Simulation summary

We ran LAK on r²SCAN geometries on an O atom (neighbours Zn at 1.86 Å (which has 4 O), In at 2.17 Å (6 O), Ga at 2.21 Å (5 O), In at 2.21 Å (5 O); 2.59 Å from the defect) at an O vacancy (charge +1; the missing O was bonded to 2 In and 2 Zn; nearest metals In at 1.8 Å, In at 2.1 Å, Zn at 2.2 Å, Zn at 2.3 Å and Ga at 3.4 Å) in low-density a-InGaZnO4 (ρ = 5.24 g/cm³) (remark: not checked against measurements; a learned potential made the glass; this form is never the stable one in HSE06) and found that its isotropic ¹⁷O hyperfine coupling is -37.2 MHz, its principal ¹⁷O hyperfine value (smallest in size) is -29.0 MHz, its principal ¹⁷O hyperfine value (middle in size) is -29.2 MHz and its principal ¹⁷O hyperfine value (largest in size) is -53.3 MHz.